Simulation summary

Formula & Case & Method & Remark & Quadrupole coupling C_Q of ¹⁷O [MHz] & Field-gradient asymmetry η \\
\hline
a-InGaZnO$_4$ at a low density of 5.24 g/cm³ & O atom (bonded to 1 In, 1 Ga and 1 Zn at 1.84 to 2.20 Å), defect-free, melt-quenched sample 4 & DFT (r2SCAN) & such values missed their lab check; a learned potential made the glass & 3.78 & 0.38 \\